Simulation summary

## Mg2Zn2SiGeO8 (Imm2)
PBEsol+D3(BJ) results
remark: doubtful: it includes the strain energy of another functional's geometry
ΔH_mix relative to MgZnSiO4 (Imma) and MgZnGeO4 (Imma): 4.299 meV per atom